Relaxed structures from a DFT study of AlH(CH3)2 adsorbed on Al-terminated θ-CuAl2(001) precovered with 1.1 iPr-amd per nm²

They can include metastable forms and reference structures, such as a clean host or a free molecule. Learned potentials proposed many of the starting structures, and made any amorphous part.

A slab (Al81C18Cu30H41N4), relaxed in rev-vdW-DF2 with the first 60 atoms held:
174
Lattice="13.5152 0 0 0 13.5152 0 0 0 30" pbc="T T F"
Al 2.275 0.068 6
Al 5.474 0.428 6
Al 13.447 2.275 6
Al 3.131 2.635 6
Al 7.681 2.771 6
Al 10.88 3.131 6
Al 5.338 4.978 6
Al 8.537 5.338 6
Al 13.087 5.474 6
Al 2.771 5.834 6
Al 10.744 7.681 6
Al 0.428 8.041 6
Al 4.978 8.177 6
Al 8.177 8.537 6
Al 2.635 10.384 6
Al 5.834 10.744 6
Al 10.384 10.88 6
Al 0.068 11.24 6
Al 8.041 13.087 6
Al 11.24 13.447 6
Cu 0 0 7.218
Cu 9.461 1.352 7.218
Cu 5.406 2.703 7.218
Cu 1.352 4.055 7.218
Cu 10.812 5.406 7.218
Cu 6.758 6.758 7.218
Cu 2.703 8.109 7.218
Cu 12.164 9.461 7.218
Cu 8.109 10.812 7.218
Cu 4.055 12.164 7.218
Al 3.987 0.924 8.435
Al 7.186 1.284 8.435
Al 11.736 1.419 8.435
Al 1.419 1.779 8.435
Al 9.393 3.627 8.435
Al 12.591 3.987 8.435
Al 3.627 4.122 8.435
Al 6.826 4.482 8.435
Al 1.284 6.33 8.435
Al 4.482 6.69 8.435
Al 9.033 6.826 8.435
Al 12.232 7.186 8.435
Al 6.69 9.033 8.435
Al 9.889 9.393 8.435
Al 0.924 9.529 8.435
Al 4.122 9.889 8.435
Al 12.096 11.736 8.435
Al 1.779 12.096 8.435
Al 6.33 12.232 8.435
Al 9.529 12.591 8.435
Cu 0 0 9.653
Cu 9.461 1.352 9.653
Cu 5.406 2.703 9.653
Cu 1.352 4.055 9.653
Cu 10.812 5.406 9.653
Cu 6.758 6.758 9.653
Cu 2.703 8.109 9.653
Cu 12.164 9.461 9.653
Cu 8.109 10.812 9.653
Cu 4.055 12.164 9.653
Al 2.251 0.066 10.847
Al 5.507 0.425 10.784
Al 3.111 2.587 10.776
Al 7.682 2.752 10.842
Al 10.92 3.105 10.774
Al 5.305 4.983 10.806
Al 8.531 5.307 10.786
Al 13.111 5.516 10.803
Al 2.77 5.824 10.821
Al 10.731 7.706 10.807
Al 4.979 8.208 10.813
Al 8.189 8.546 10.81
Al 2.595 10.412 10.764
Al 5.832 10.75 10.813
Al 10.381 10.922 10.781
Al 0.058 11.271 10.825
Al 8.042 13.099 10.841
Al 11.221 13.441 10.775
Al 13.468 2.251 10.857
Al 0.433 8.081 10.866
Cu 13.506 0.002 12.139
Cu 9.423 1.354 12.109
Cu 5.463 2.688 12.144
Cu 10.827 5.44 12.105
Cu 6.744 6.784 12.122
Cu 2.683 8.136 12.139
Cu 8.134 10.871 12.148
Cu 3.994 12.176 12.13
Cu 1.338 3.992 12.162
Cu 12.18 9.528 12.157
Al 3.885 1.003 12.982
Al 12.509 3.878 12.99
Al 6.938 4.5 13.002
Al 1.033 9.874 13.018
Al 4.171 9.891 13.046
Al 11.776 11.873 13.016
Al 6.309 12.38 12.983
Al 11.667 1.376 13.101
Al 9.424 3.649 13.061
Al 3.63 4.106 13.076
Al 1.242 6.326 13.091
Al 4.437 6.618 13.066
Al 9.038 6.867 13.07
Al 12.288 7.213 13.078
Al 6.664 9.082 13.081
Al 9.88 9.355 13.05
Al 7.245 1.371 13.357
Al 1.322 1.765 13.381
Al 1.819 12.444 13.449
Al 9.235 12.8 13.454
H 6.417 3.118 15.102
H 0.249 3.396 15.135
H 2.814 11.045 15.23
H 9.652 11.122 15.189
N 7.452 1.373 15.305
N 1.107 1.556 15.325
N 1.933 12.884 15.356
N 8.745 12.944 15.352
H 4.59 12.526 15.903
C 8.021 0.365 15.99
C 1.487 0.462 16.003
H 4.802 1.523 16.013
C 6.742 2.504 15.965
C 0.573 2.776 15.994
H 2.479 3.815 15.98
C 9.287 11.736 16.04
H 7.343 10.766 16.121
C 2.574 11.739 16.063
H 8.557 3.674 16.177
H 11.279 12.567 16.246
H 12.12 1.9 16.294
H 0.685 10.748 16.464
C 5.429 2.147 16.671
C 1.646 3.631 16.678
C 8.257 10.836 16.732
C 3.943 12.071 16.67
C 12.81 2.581 16.818
C 7.658 3.436 16.767
H 8.676 9.821 16.817
H 4.873 3.077 16.873
H 12.302 3.553 16.918
H 1.214 4.607 16.949
C 10.55 12.015 16.862
H 7.127 4.381 16.964
C 1.651 10.912 16.967
H 4.427 11.141 17.012
H 2.11 9.926 17.139
H 11.011 11.06 17.16
C 7.765 0.232 17.474
C 1.366 0.434 17.51
H 3.897 12.767 17.523
H 5.562 1.625 17.627
H 2.063 3.183 17.592
H 6.842 13.165 17.63
H 7.98 3.031 17.737
H 7.983 11.164 17.743
H 12.985 2.194 17.83
H 10.364 12.597 17.777
H 0.393 13.514 17.788
H 7.626 1.204 17.948
H 1.426 1.431 17.946
H 1.46 11.364 17.948
H 8.576 13.231 17.987
H 2.142 13.334 17.966
H 3.92 1.514 19.741
H 5.644 1.455 20.179
H 2.011 12.138 20.308
C 4.636 1.152 20.498
H 5.751 11.799 20.769
Al 4.456 12.737 20.808
C 2.683 11.984 21.169
H 4.407 1.709 21.423
H 2.696 10.906 21.388
H 2.202 12.494 22.021

A slab (Al80C16Cu30H34N4), relaxed in rev-vdW-DF2 with the first 60 atoms held:
164
Lattice="13.5152 0 0 0 13.5152 0 0 0 27.5" pbc="T T F"
Al 2.275 0.068 6
Al 5.474 0.428 6
Al 13.447 2.275 6
Al 3.131 2.635 6
Al 7.681 2.771 6
Al 10.88 3.131 6
Al 5.338 4.978 6
Al 8.537 5.338 6
Al 13.087 5.474 6
Al 2.771 5.834 6
Al 10.744 7.681 6
Al 0.428 8.041 6
Al 4.978 8.177 6
Al 8.177 8.537 6
Al 2.635 10.384 6
Al 5.834 10.744 6
Al 10.384 10.88 6
Al 0.068 11.24 6
Al 8.041 13.087 6
Al 11.24 13.447 6
Cu 0 0 7.218
Cu 9.461 1.352 7.218
Cu 5.406 2.703 7.218
Cu 1.352 4.055 7.218
Cu 10.812 5.406 7.218
Cu 6.758 6.758 7.218
Cu 2.703 8.109 7.218
Cu 12.164 9.461 7.218
Cu 8.109 10.812 7.218
Cu 4.055 12.164 7.218
Al 3.987 0.924 8.435
Al 7.186 1.284 8.435
Al 11.736 1.419 8.435
Al 1.419 1.779 8.435
Al 9.393 3.627 8.435
Al 12.591 3.987 8.435
Al 3.627 4.122 8.435
Al 6.826 4.482 8.435
Al 1.284 6.33 8.435
Al 4.482 6.69 8.435
Al 9.033 6.826 8.435
Al 12.232 7.186 8.435
Al 6.69 9.033 8.435
Al 9.889 9.393 8.435
Al 0.924 9.529 8.435
Al 4.122 9.889 8.435
Al 12.096 11.736 8.435
Al 1.779 12.096 8.435
Al 6.33 12.232 8.435
Al 9.529 12.591 8.435
Cu 0 0 9.653
Cu 9.461 1.352 9.653
Cu 5.406 2.703 9.653
Cu 1.352 4.055 9.653
Cu 10.812 5.406 9.653
Cu 6.758 6.758 9.653
Cu 2.703 8.109 9.653
Cu 12.164 9.461 9.653
Cu 8.109 10.812 9.653
Cu 4.055 12.164 9.653
Al 2.254 0.076 10.835
Al 5.458 0.427 10.815
Al 13.432 2.271 10.821
Al 3.106 2.603 10.762
Al 7.669 2.808 10.787
Al 10.866 3.131 10.825
Al 5.339 4.995 10.85
Al 8.51 5.333 10.777
Al 13.107 5.527 10.784
Al 2.812 5.832 10.78
Al 10.744 7.691 10.823
Al 8.205 8.524 10.801
Al 2.615 10.406 10.777
Al 5.822 10.712 10.781
Al 10.408 10.898 10.818
Al 0.092 11.253 10.786
Al 8.006 13.096 10.804
Al 11.235 13.438 10.802
Al 0.462 8.073 10.889
Al 4.969 8.155 10.86
Cu 0.003 0.035 12.119
Cu 9.412 1.389 12.131
Cu 5.427 2.751 12.125
Cu 1.318 4.008 12.12
Cu 10.78 5.419 12.117
Cu 6.73 6.763 12.124
Cu 8.14 10.827 12.117
Cu 3.982 12.209 12.15
Cu 2.739 8.12 12.188
Cu 12.209 9.466 12.154
Al 3.83 1.062 12.969
Al 7.118 1.182 13.028
Al 9.088 3.749 12.998
Al 12.514 3.931 12.983
Al 3.603 4.228 12.971
Al 1.062 9.903 13.03
Al 4.224 9.926 13.011
Al 11.691 1.442 13.067
Al 1.31 6.305 13.094
Al 9.003 6.833 13.102
Al 12.322 7.139 13.076
Al 6.703 9.066 13.066
Al 9.894 9.315 13.068
Al 12.106 11.759 13.098
Al 6.301 12.207 13.085
Al 9.608 12.605 13.062
Al 1.267 1.826 13.362
Al 6.564 4.65 13.414
Al 4.54 6.737 13.365
Al 1.794 12.512 13.481
H 6.93 2.876 15.08
H 0.192 3.521 15.089
H 3.744 8.416 15.194
N 1.047 1.684 15.305
N 6.06 4.707 15.306
N 4.802 6.673 15.313
H 2.928 11.254 15.298
N 1.901 13.025 15.374
H 4.562 12.964 15.803
H 2.395 3.987 15.899
C 1.448 0.611 16.003
H 4.63 2.49 15.965
C 0.514 2.91 15.956
C 6.574 3.466 15.952
C 5.357 5.639 15.969
C 4.101 7.774 16.024
H 2.256 6.643 16.133
C 2.662 11.972 16.103
H 8.568 4.277 16.221
H 5.813 9.095 16.153
H 12.058 2.049 16.262
C 5.526 2.556 16.602
C 1.59 3.774 16.622
H 0.914 10.791 16.605
C 4.012 12.478 16.625
H 5.948 1.542 16.686
C 12.749 2.731 16.781
C 7.84 3.678 16.79
C 2.814 7.361 16.752
C 5.053 8.668 16.826
H 12.247 3.707 16.869
H 1.144 4.734 16.925
H 2.169 8.242 16.882
H 8.299 2.701 17.006
H 4.622 11.635 16.98
C 1.841 11.134 17.09
H 4.491 9.499 17.276
H 2.423 10.246 17.373
H 3.932 13.201 17.449
C 1.339 0.62 17.512
H 2.047 3.32 17.514
C 5.114 5.462 17.451
H 5.222 2.872 17.609
H 4.184 4.892 17.599
H 5.579 8.149 17.638
H 2.976 6.917 17.742
H 0.397 0.131 17.804
H 12.918 2.352 17.797
H 7.66 4.181 17.751
H 1.333 1.63 17.919
H 5.926 4.913 17.93
H 2.155 0.074 17.986
H 4.999 6.414 17.966
H 1.576 11.655 18.016
